Calculated properties

At the r2SCAN+rVV10 level, the reaction SiHCl3(g) → SiHCl2* + Cl* (dissociative adsorption; SiHCl2 goes to the Ge atom and Cl to the Sn atom) at neighbouring atoms of two dimers in one row (bare Ge and bare Sn) on otherwise H-covered Ge(001)-2×1 (2.56 nm² cell) shows a length of the new Si-Ge bond in the product of 2.37 Å and a length of the new Cl-Sn bond in the product of 2.37 Å.